Calculated properties

* Ca3TeSe2 (space group Fddd): r2SCAN meta-GGA heat of formation -2.2 eV atom⁻¹
* Mg2InC (space group P4/mmm): r2SCAN meta-GGA density 3.62 g/cc, energy relative to competing phases 292 meV per atom, energy of cohesion 3.16 eV atom⁻¹, total density of states (TDOS) at EF 0.27 per eV per atom
* V2RuAg (space group P4/nmm), spin polarization neglected: r2SCAN meta-GGA heat of formation -0.3 eV atom⁻¹
* ThCr2Si2-type BaRh2As2: r2SCAN meta-GGA bulk modulus K 83 GPa
* InMoO6 (space group C2/m): r²SCAN+rVV10 density 4.26 g/cc, energy relative to competing phases 64 meV per atom, energy of cohesion 4.81 eV atom⁻¹
* HfNi4As4 (space group C2/m): r²SCAN+rVV10 heat of formation -0.3 eV atom⁻¹
* MgAl2SiO6 (space group R-3): r2SCAN meta-GGA heat of formation -3.1 eV atom⁻¹
* Be3Sb2P4 (space group R3m): r²SCAN+rVV10 magnetic moment 0.0 μB per atom
* W9C (space group Pmmn): r2SCAN meta-GGA magnetic moment 0.0 μB per atom
* Ga2TeF4 (space group P21/c): r²SCAN+rVV10 density 5.08 g/cc, energy of cohesion 4.02 eV atom⁻¹
* PdIn2Se4 (space group P21/c): r²SCAN+rVV10 density 6.25 g/cc, energy relative to competing phases 6 meV per atom, energy of cohesion 3.52 eV atom⁻¹
* magnesium metastannate (MgSnO3) (space group C2/m), spin polarization neglected: r2SCAN meta-GGA density 5.18 g/cc, energy of cohesion 4.94 eV atom⁻¹
* Ti2SnS6 (space group P-31m): rev-vdW-DF2 heat of formation -1.0 eV atom⁻¹
* LuMoO3 (space group Pnma): r2SCAN meta-GGA heat of formation -2.8 eV atom⁻¹
* HgBeSe2 (space group C2/c): r²SCAN+rVV10 density 6.52 g/cc, energy relative to competing phases 155 meV per atom, energy of cohesion 2.95 eV atom⁻¹
* Fe2ZnAl3 (110) (space group I4122): r2SCAN meta-GGA surface energy 1.7 J/m²